Simulation summary

DFT (LDA) gives rhombohedral CdZn$_{4}$SeTe$_{4}$(11-20) surface (space group R3m) (film thickness 4.3 Å) an E$_{vac}$ − E$_{VBM}$ of 5.64 eV.
DFT-PBEsol gives the (100) surface of CoPSe (space group Pca21) (11.0 Å film) a CBM depth below vacuum of 4.88 eV.
DFT-r2SCAN predicts that monoclinic La$_{3}$YAu$_{4}$Ge$_{4}$ (space group C2/m) has an average distance from La to its 12 nearest neighbors of 3.298 Å and an average distance from Y to its 12 nearest neighbors of 3.235 Å.
DFT-HSE06 gives the (11-20) surface of V2CS (space group R-3m) (9.1 Å film) (remark: doubtful: it includes the strain energy of another functional's geometry) a surface energy per unit area of 2.12 J m-2.
DFT-HSE06 predicts that a neutral Sn vacancy in La3Y2Sn3 (space group P63/mcm) (32-atom cell, from the pure elements) (remark: doubtful: it includes the strain energy of another functional's geometry) has a formation energy of 3.49 eV.
DFT-HSE06 predicts that AlB2-type gadolinium diboride(11-20) surface (film thickness 4.9 Å) has a magnetic moment of 2.32 μB/atom.
DFT-PBEsol gives hexagonal scandium monotelluride (space group P6$_{3}$/mmc) a density of states N(E) averaged over approximately E$_{F}$ ± 0.4 eV of 0.621 states/eV per atom.
DFT-r2SCAN predicts that BaLaSr2Zn (space group Cmcm) has a ΔE$_{f}$ of -0.05 eV per atom.
MS0 gives orthorhombic NbCoAl(0 1 0) surface (space group Pnma) (film thickness 7.7 Å) an electron work function of 4.59 eV.
DFT-r2SCAN gives S substituting for Br (next to 1 Pd) in Cs2PdHgBr6 (space group I4/mmm) (1 in 24) a calculated largest gap near E$_{F}$ of 0.540 eV and a calculated electronic gap between occupied and empty levels of 0.540 eV.
DFT-PBEsol predicts that tetragonal Hf$_{2}$CrSi$_{2}$ (space group P4/mbm) (remark: doubtful: the cell is unstable against strain in DFT) has an elastic tensor component C$_{11}$ of 181.5 GPa, an elastic tensor component C$_{12}$ of 233.5 GPa, an elastic tensor component C$_{13}$ of 121.5 GPa, an elastic tensor component C$_{33}$ of 264.0 GPa and an elastic tensor component C$_{44}$ of 151.2 GPa.
r²SCAN+SOC predicts that tetragonal BaIrRhP$_{2}$(1 0 0) surface (space group I-4m2) (film thickness 5.9 Å) (remark: doubtful: the cells may differ in a second way, such as a distortion that only some of them made, so their differences needn't come from the stated change) has an electron work function of 4.06 eV.
r²SCAN+rVV10 gives a neutral Ni-on-P antisite in MnNi5P (space group P4/mmm) (28-atom cell) a density of states N(E) averaged over approximately E$_{F}$ ± 0.4 eV of 0.743 states/eV per atom, a spin polarization near E$_{F}$ of -21.93 %, a net magnetic moment of the simulation cell (spin only) of 21.23 Bohr magnetons and a maximum atom-resolved spin moment of 3.675 Bohr magnetons.
LDA+U predicts that rhombohedral MgPdO$_{3}$ (space group R-3) has an average volume per atom of 10.3 Å³/atom.
TM predicts that orthorhombic ScHfZr$_{2}$Ti$_{4}$ (space group Amm2) has a density of states N(E) averaged over approximately E$_{F}$ ± 0.4 eV of 1.134 states/eV per atom.
r²SCAN+rVV10 gives orthorhombic Sc$_{2}$WBiO$_{8}$ (space group Cmmm) a density of states N(E) averaged over approximately E$_{F}$ ± 0.4 eV of 0.109 states/eV per atom.